Simulation summary

| formula | symmetry | system | method | result |
|---|---|---|---|---|
| CsKCd2SPo2 | Cm | +3.6% biaxial strain in the (001) plane | HSE06 hybrid DFT | computed smallest valence-to-conduction band gap at the same k-point 1.574 eV; strain energy 8.563 meV/atom; average in-plane normal stress (+ tensile, − compressive) 0.965 GPa |
| LuAsO₄ | P4/nbm | - | RS-DDH | computed smallest valence-to-conduction band gap at the same k-point 6.062 eV |
| CdZn₄SeTe₄ | R3m | +1.2% (101̄0) biaxial strain | HISS | computed smallest valence-to-conduction band gap at the same k-point 1.495 eV; strain energy 2.393 meV/atom; average in-plane normal stress (+ tensile, − compressive) 1.113 GPa |
| InAlSb₂ (indium aluminum antimonide) | P3m1 | -2.25% biaxial strain in (0001), no Poisson relaxation | evGW0@r2SCAN | computed smallest valence-to-conduction band gap at the same k-point 1.423 eV |